[DFT (r2SCAN)] O2SSr2TeZn2 [P3m1]: mean longitudinal polar phonon = 38 meV
[r2SCAN + SOC] Mo3Sc2Si4 [Pnma], p-type conduction (remark: The undoped crystal's own electrons and holes change the coefficient by 10 μV/K or more up to 10²¹ per cm³ at 300 K, up to 10²¹ at 600 K and up to 10²¹ at 900 K, and the second set's often at heavier doping and lower temperature too. Those values, of which some even have their sign reversed, hang on the overlap, and on giving electrons and holes the same relaxation time. HSE06 gives these bands no gap): Seebeck coefficient at 900 K (doping 1e+18 per cm³) = -14 μV/K, Seebeck coefficient at 900 K (doping 1e+19 per cm³) = -14 μV/K, Seebeck coefficient at 900 K (doping 1e+20 per cm³) = -11 μV/K, Seebeck coefficient at 900 K (doping 1e+21 per cm³) = 17 μV/K
[DFT (r2SCAN)] Cu15Si4-type Ge4Li15: electron phonon coupling lambda = 0.45, three lowest branches share of lambda = 8 %, superconducting temperature = 0.90 K, superconducting temperature anisotropic = 1.1 K, superconducting temperature by McMillan's formula = 1.1 K, superconducting temperature by Allen and Dynes formula = 1.1 K
[DFT (r2SCAN)] CuOSbSe2Sr [P21/m]: rms displacement along one axis at 0 K (Sr) = 0.044 Å, rms displacement along one axis at 0 K (Cu) = 0.056 Å, rms displacement along one axis at 0 K (Sb) = 0.042 Å, rms displacement along one axis at 0 K (O) = 0.059 Å, rms displacement along one axis at 0 K (Se) = 0.045 Å